β1-AlCu3, Cr substituting for Cu (next to 4 Al and 4 Cu), substituted fraction x = 1/24; MACE-MPA-0 (machine-learned potential); substitution energy E_sub: 1.09 eV
BaCaCdSb2 (space group Cmc21), (100) surface, 4.7 Å film; WC; VBM depth below vacuum: 3.74 eV
Ga2GeSe (space group I-42d), (110) face, film thickness 8.1 Å; r²SCAN; calculated bandgap energy: 1.12 eV
InZr6Hf (space group P-6m2), neutral Ne interstitial, 24-atom host supercell, chemical potentials taken from the elemental phases; SOGGA (remark: doubtful: it includes the strain energy of another functional's geometry); formation energy E_f: 4.00 eV
Ag2Au2Mg3 (space group C2/m), Ca substituting for Mg (next to 2 Ag, 6 Au and 6 Mg), substituted fraction x = 1/12; GGA-PBEsol; substitution energy E_sub: 0.11 eV
Co6FeGe (space group P-6m2), Ga substituting for Co (site 1 of 2), substituted fraction x = 1/18; GGA-PBEsol; substitution energy E_sub: -0.34 eV
Zn3BN3 (space group P4/mmm); r²SCAN; lattice parameter a: 3.036 Å; c lattice constant: 7.905 Å; mass density: 5.674 g/cm^3; average nearest-neighbor distance: 1.741 Å; average distance from Zn to its 4 nearest neighbors: 2.165 Å
Co2CeGe2 (space group I4/mmm), (100) face, film thickness 8.0 Å; PBEsol+SOC; calculated bandgap energy: 0.00 eV
PdTi2, (101) thin film, thickness of about 12 Å, with substitution of the outermost Ti by Mg; HSE; work function Φ: 3.28 eV
ordered PtSe1.8Te0.2 (space group P3m1), neutral Se vacancy (site 2 of 9), 60-atom host supercell, chemical potentials taken from the elemental phases; r²SCAN (remark: doubtful: it includes the strain energy of another functional's geometry); formation energy E_f: 1.86 eV
Mo4Nb5 (space group P-3m1); r²SCAN; density of states within about 0.2 eV of the Fermi energy: 0.622 states/eV per atom
ordered In0.5Ga0.5Se (space group Pmm2), Pb substituting for Ga (site 2 of 2), substituted fraction x = 1/8; r2SCAN+D3(BJ); lattice parameter a: 3.937 Å; lattice parameter b: 16.59 Å; c lattice constant: 6.780 Å; average distance from the dopant site to its 4 nearest neighbors: 2.800 Å; relative change in mean atomic volume: 1.721 %